DFT results

DFT-HSE06 run on Sn2TeS3 in C2/m finished: calculated energy band gap = 1.06 eV
DFT-HSE06 run on CdH2P2O7 in C2/c finished: calculated energy band gap = 6.51 eV
DFT-HSE06 run on tetragonal inverse spinel Zn2GeO4 finished: calculated energy band gap = 3.74 eV; vs experimental value: Zn2GeO4 (willemite, R-3): band gap 4.6 eV
r²SCAN+rVV10 run on K3NdPm2Te6 in C2/m (remark: 4f levels left out) finished: calculated energy band gap = 1.50 eV